Computed values

Co2AlSi2 (P-3m1), Au_{Co} defect, 1-in-12 replacement by MACE-MPA-0 (machine-learned potential) -> substitution energy 1.93 eV
LaRhNiSnAs (P4/nmm) by r²SCAN -> volume 19.3 Å³/atom
BaAgSi, (11-20) film, about 11 Å thick (on the ordered crystal's own axes), with Au for the outermost Ag by GGA-PBEsol -> density of states within about 0.2 eV of the Fermi level 0.837 states/eV per atom
Pd2AuAg2In2 (C2/m), B_{i}^0 defect, calculated in a cell of 28 atoms by GGA-PBEsol -> density of states within about 0.4 eV of the Fermi level 0.297 states/eV per atom
GdOs2Si2 (I4/mmm), (100) surface, 4.1 Å film by HSE (remark: doubtful: the result may have an error that comes from the set-up or the analysis) -> largest spin moment on one atom 7.024 μB
Cd4ZnSe2Te3 (Imm2), Va_{Cd}^0 defect (site 3 of 4), supercell size: 30 atoms, reference: pure elements by HSE (remark: doubtful: it includes the strain energy of another functional's geometry) -> defect formation energy 3.45 eV
ZrTi6Ge4 (R-3m), (0001) surface, 7.0 Å film by HSE12s -> work function 4.57 eV
δ-lithium aluminium oxide, (110) surface, 6.9-Å-thick slab by GW (G0W0 from r2SCAN) (remark: doubtful) -> computed smallest direct gap 6.573 eV
BaSrSbCl (R3m) by PET-MAD-S 1.6 (machine-learned potential) -> shear modulus (Hill average) 13.66 GPa, Young's modulus (Hill average) 34.58 GPa, Poisson's ratio (Hill average) 0.266, longitudinal speed of sound in a polycrystal 3.194 km/s, transverse speed of sound in a polycrystal 1.804 km/s, elastic Debye temperature 178.0 K
TaMo3Se6Te2 (P-6m2), W_{Mo} defect (site 1 of 2), 1-in-12 replacement by r2SCAN+rVV10 (remark: doubtful: the cells may differ in a second way, such as a distortion that only some of them made, so their differences needn't come from the stated change) -> density of states within about 0.4 eV of the Fermi level 0.207 states/eV per atom
In5AlAsP3Sb2 (Pm) by PET-OMAD-S (machine-learned potential) -> shear modulus (Hill average) 24.64 GPa, Young's modulus (Hill average) 64.33 GPa, highest zone-centre vibration of the computed cell 407.1 cm⁻¹, energy of mixing from In5AlP4Sb2 and In5AlAs4Sb2 in the Pm structure -0.671 meV/atom, Poisson's ratio (Hill average) 0.305, Vickers hardness (empirical estimate) 3.721 GPa
In3Ga3N5As (P3m1), P_{N} defect (site 2 of 5), 1-in-20 replacement by r²SCAN -> lattice constant a 3.505 Å, lattice constant c 17.52 Å, mean distance from the doped site to its 4 nearest neighbours 2.407 Å, change in volume per atom 2.339 %
PdNiCu (I4mm) by GGA-PBEsol -> elastic constant C12 123.8 GPa, elastic constant C13 178.2 GPa, elastic constant C33 219.1 GPa, elastic constant C44 112.5 GPa, largest spin moment on one atom 0.514 μB, Poisson's ratio (Hill average) 0.346
stannite Cu2HgSiTe4 (I-42m), Ru substituting for Hg, 1 in 4 by LDA (remark: doubtful: it includes the strain energy of another functional's geometry) -> substitution energy 1.84 eV
SrSn2Te3 (P-3m1), (11-20) surface, 11.3-Å-thick slab by revTPSS -> computed band gap 0.55 eV
VCr3Pt12 (Im-3m) by GGA-PBEsol -> net moment 0.57 μB/atom
Zn4S3Te (P-4m2), Va_{S}^0 defect (site 2 of 2), calculated in a cell of 32 atoms by r²SCAN -> computed widest gap near the Fermi level 1.749 eV, computed gap between filled and empty levels 1.749 eV
TaNiGa (P-6m2), (11-20) surface, 6.2-Å-thick slab by GGA-PBEsol -> work function 4.82 eV
Np4AsP3 (Im-3m) by r²SCAN -> net moment 1.98 μB/atom
tetradymite-type Bi2Te2Se (R-3m), Sb_{Bi} defect, 1-in-14 replacement by HSE06+D3(BJ) -> computed widest gap near the Fermi level 0.481 eV, computed gap between filled and empty levels 0.481 eV; vs observed: undoped Bi2Te2Se (R-3m): band gap 0.3 eV
HfZrMoZn (P4mm) by GGA-PBEsol -> elastic constant C13 96.31 GPa, elastic constant C33 164.2 GPa, elastic constant C44 37.90 GPa, Poisson's ratio (Hill average) 0.347, longitudinal speed of sound in a polycrystal 4.380 km/s, transverse speed of sound in a polycrystal 2.118 km/s
Cu3Zn (I4/mmm) by HSEsol -> density of states within about 0.4 eV of the Fermi level 0.220 states/eV per atom
lutetium monosilicate (P21/c), Na_{Lu} defect (site 2 of 2), 1-in-8 replacement by GGA-PBEsol (remark: doubtful: the cell isn't fully relaxed) -> substitution energy 8.99 eV
Sc5BiTe4 (Immm) by r2SCAN+SOC -> density of states within about 0.4 eV of the Fermi level 0.727 states/eV per atom